Calculations on an N atom (bonded to 2 C and Si, and to Si of the surface; one of 2 alike) of intact adsorbed SiH(NMe2)3 on bare (0001) face of beta-Si3N4 (surface coverage 0.67 nm⁻²) with PBEsol ΔSCF on r2SCAN+rVV10 geometries (remark: not checked against measurements; the surface is metastable, as it has a lower form; at best metastable, as a reacted form is lower) yield an EB(N 1s) − EB(N 1s, N bonded to 2 C and Si in gas-phase SiH(NMe2)3) of 2.00 eV.
With HSE06 ΔSCF on r2SCAN+rVV10 geometries, we obtain for an N atom (in NH; bonded to H, and to C and Si of the surface) of reacted atomic N (turned into CH3N (with CH3 from the slab, on Si)) on SiO2 (amorphous, Si-CH3 coverage 4.1 nm⁻²) (surface coverage 0.69 nm⁻²) (remark: not checked against measurements; one small patch, and a learned potential made the glass; other products may be lower) a N 1s core-level shift with respect to N bound to 3 H atoms in gaseous NH3 of -1.32 eV.